gas-phase abstraction Rh(EtCp)(chd) + OH → Rh(cyclo[C(CH2CH2)CHCHCHCH])(chd) + H2O, chd: 1,3-cyclohexadiene; PW6B95-D3(BJ)//ωB97X-D3(BJ) (remark: the same calculation in ωB97M-V missed its lab check on activation energies); activation enthalpy at 298 K (from separated reactants, doublet path): -19.4 kJ/mol
the gas-phase protolysis WOCl2I2 + HI → WOClI3 + HCl; CCSD(T)//ωB97X-D3(BJ) (remark: the same calculation in ωB97M-V missed its lab check on activation energies; its basis overbinds saddles with such heavy atoms, so the barrier is probably too low); activation enthalpy at 298 K (from separated reactants, singlet path): 35.9 kJ/mol
gas-phase hydride-for-chloride exchange Cp2MoH2 + SiCl4 → Cp2MoHCl + SiHCl3; PBE0-D3(BJ)//ωB97X-D3(BJ) (remark: not checked against measurements); activation enthalpy at 298 K (from separated reactants, singlet path): 128.1 kJ/mol
exchange reaction Ta(C2H5)(CH3)3Cl(g) + Zn(C2H5)2(g) → Ta(C2H5)2(CH3)3(g) + Zn(C2H5)Cl(g); PBE0-D3(BJ)//ωB97X-D3(BJ) (remark: not checked against measurements; the saddle lies below the separated products); activation enthalpy at 298 K (from separated reactants, singlet path): 22.5 kJ/mol
abstraction reaction W(CH3)6 + O → W(CH2)(CH3)5 + OH in the gas phase; ωB97M-V//ωB97X-D3(BJ) (ωB97X-V for some structures) (remark: this method missed its lab check on activation energies); activation enthalpy at 298 K (from separated reactants, triplet path): -1.6 kJ/mol
TaF5 + PH3 → Ta(PH2)F4 + HF (gas-phase protonolysis); PBE0-D3(BJ)//ωB97X-D3(BJ) (remark: the same calculation in ωB97M-V missed its lab check on activation energies; the saddle lies below the separated products); activation enthalpy at 298 K (from separated reactants, singlet path): 103.0 kJ/mol
SiH(OCH3)3 + H2 → SiH2(OCH3)2 + CH3OH (gas-phase protonolysis); CCSD(T)//ωB97X-D3(BJ) (remark: the same calculation in ωB97M-V missed its lab check on activation energies); activation enthalpy at 298 K (from separated reactants, singlet path): 224.6 kJ/mol
exchange reaction Mo(C2H5)Cl3(g) + Zn(C2H5)2(g) → Mo(C2H5)2Cl2(g) + Zn(C2H5)Cl(g); r2SCAN-D4//ωB97X-D3(BJ) (remark: not checked against measurements); activation enthalpy at 298 K (from separated reactants, triplet path): 0.4 kJ/mol
the gas-phase abstraction Ir(EtCp)(CO)2 + OH → Ir(cyclo[C(CHCH3)CHCHCHCH])(CO)2 + H2O; PBE0-D3(BJ)//ωB97X-D3(BJ) (remark: the same calculation in ωB97M-V missed its lab check on activation energies); activation enthalpy at 298 K (from separated reactants, doublet path): -30.9 kJ/mol
the gas-phase abstraction Hf(N(CH3)2)3Cp + H → Hf(CH3NCH2)(N(CH3)2)2Cp + H2; PBE0-D3(BJ)//ωB97X-D3(BJ) (remark: the same calculation in ωB97M-V missed its lab check on activation energies); activation enthalpy at 298 K (from separated reactants, doublet path): -8.0 kJ/mol
gas-phase insertion Si(CH3)3(N(CH3)2) + GeH2 → CH3GeH2Si(CH3)2N(CH3)CH3; PW6B95-D3(BJ)//ωB97X-D3(BJ) (remark: the same calculation in ωB97M-V missed its lab check on activation energies); activation enthalpy at 298 K (from separated reactants, singlet path): 39.8 kJ/mol
the gas-phase oxygen transfer Ir(Me-amd)(CO)2 + N2O → IrO(Me-amd)(CO)2 + N2, Me-amd: N,N'-dimethylacetamidinate; ωB97M-V//ωB97X-D3(BJ) (remark: this method missed its lab check on activation energies; spin-contaminated; a far lower saddle may exist); activation enthalpy at 298 K (from separated reactants, singlet path): 157.2 kJ/mol